Q: What does DFT (PBEsol) give for the band of the C-H stretch of CH3 bonded to Al and Mo (the lower in wavenumber of 2 such; one mode per cell) at the reacting site after the step AlMe3 → AlMe2* + Me* on Mo(110) with no preadsorbed species (slab model with a cell area of 1.1 nm²) (remark: the product may have lower forms)?
A: The average length of the stretching bonds is 1.142 Å.

Q: What does RPBE//rev-vdW-DF2 give for SiCl3N(C(CH3)(NCH3))(CH3)* on CoSi2(110) (Co/Si termination) (remark: the same calculation in rev-vdW-DF2 missed its lab check; a lower, chelated state may have been missed)?
A: The surface binding energy of the adsorbate, E_b (negative if bound) is 0.46 eV and the ΔE_form against gas-phase CH4, NH3, SiH4, HCl and H2 is 3.39 eV.

Q: What does DFT-LDA give for a 3-layer stack of α-In2Se3-type In2S3 (fourfold side down) in AbBcA BcCaB CaAbC stacking (anion positions in capital letters, lowest atomic plane first) (remark: not checked against measurements; rough, as the gap is nearly or fully closed)?
A: The valence band maximum with respect to the top-surface vacuum level is -7.175 eV and the E_C − E_vac,top is -7.218 eV.

Task: estimate the r2SCAN+rVV10 result for ZnO (wurtzite), Na content 16.7% and B content 16.7% of cation sites (unstressed, one Zn32Na8B8O48 SQS, uniform polarity inversion across the flat-layer hexagonal state) (remark: not checked against measurements).
Answer: barrier height for polarization switching 147.3 meV per formula unit, energy difference between the reversed and initial states at fixed dopant positions 8.9 meV per formula unit and P_s along c (ΔP/2) 88.2 μC/cm2

Q: What does rev-vdW-DF2 give for dissociation of one N(CH3)2 ligand from adsorbed Al(N(CH3)2)3, giving Al(N(CH3)2)2* and N(CH3)2*, on Al-terminated RuAl(100) at an F precoverage of 11.2 nm⁻² (periodic surface cell of 1.61 square nanometres) (remark: this method missed its lab check on clean surfaces' barriers; the layer rearranges into a higher form than its reference, and a lower one may exist; the barrier may be too high, as the path starts above the reactants' lowest state; the search may have missed a lower arrangement of the layer)?
A: The E_TS − E_IS, with the adsorbed reactant as initial state is 1.29 eV.

Task: estimate the DFT (r2SCAN) result for a pair made of substitutional carbon on the oxygen site and substitutional titanium on the indium site (CO–TiIn) in bixbyite indium(III) oxide in Ia-3, cubic (q = +1, point group C1).
Answer: d(C–O) at the defect 1.514 Å and net integrated spin magnetization 0 μB

Task: estimate the DFT (r2SCAN) result for substitutional lanthanum on the niobium site (LaNb) in niobium trialuminide in I4/mmm, tetragonal (remark: not checked against measurements).
Answer: solution energy of La relative to bulk La and bulk Nb 3.27 eV

Task: estimate the RPBE at r2SCAN's lattice result for a pair made of substitutional carbon on the silicon site and hydrogen in an interstitial position (C_Si–H_i) in zinc-blende Si0.5Ge0.5 in F-43m, cubic (an ordered alloy, charge 0, C3v symmetry, local vibrational mode: the 3rd highest of 4, 2-fold degenerate).
Answer: harmonic wavenumber for a supercell of 64 lattice sites with single-k-point sampling 558 cm^-1